DFT results

formula & symmetry & case & theory & remark & result \\
\hline
β-SiC & - & Cu$_\text{Si}$ defect, 3C polytype, charge 0, spin 3/2, about Td symmetry, nucleus: Si with 4 C at 1.86 to 1.89 Å, 3.09 Å from the atom with the most spin, mean of 12 alike & hybrid DFT (HSE06) & the isotropic part lacks core polarization & ²⁹Si isotropic hyperfine coupling constant 4.72 MHz; silicon-29 dipolar hyperfine coupling constant (A∥ − A$_{iso}$)/2 -0.46 MHz \\
β-Si$_3$N$_4$(0001) functionalized with NH$_2$ at 6.0/nm² and NH at 6.0/nm² & - & band of the wag of NH2 bonded to Hf (mixed with the torsion of NH2 bonded to Hf; one mode per cell) at the reacting site after the step N-HfCl2(NH2)* + NH3 → N-HfCl(NH2)2* + HCl (earlier: HfCl4 binds at N-H and loses Cl as HCl, then NH3 replaces the grafted group's Cl with NH2, releasing HCl), 1.5 nm² cell & DFT (PBEsol) & not checked against measurements; the product may have lower forms; less sure, as it couples to atoms that were held; rough, from few k-points & infrared band strength per cell, summed over the two in-plane axes 9.9 km/mol \\
otherwise H-terminated Si(110) & - & band of the Si-H stretch of SiH bonded to three Si (2 modes per cell) beside the reacting site before the step PH3(g) → PH2* + H* (at two bonded surface atoms (bare Ge and bare Ge)), 1.3 nm² cell & rev-vdW-DF2 & - & average length of the bonds undergoing the stretching vibration 1.509 angstrom \\
CaF2 & Fm-3m & La on Ca's site next to Na on Ca's site, charge 0, atom: F with 3 Ca at 2.40 Å and 1 La at 2.41 Å, 2.4 Å from the defect & HSE06 ΔSCF on r²SCAN geometries & such values missed their lab check, which had only other elements & ΔBE(F 1s) vs. defect-free bulk 0.53 eV \\